La3In5O12 (Ia-3d) | r²SCAN | volume 14.9 Å³/atom
half-Heusler TiPtSn | r²SCAN | lattice thermal conductivity in its best direction at 300 K by the Boltzmann equation in r2SCAN 18.56 W/(m K)
GeO (P2_12_12_1) | r²SCAN | shear modulus 19 GPa | Young's modulus 47 GPa
ordered PbTe0.5S0.5 (R-3m) | HSE | net magnetic moment 0.00 μB/atom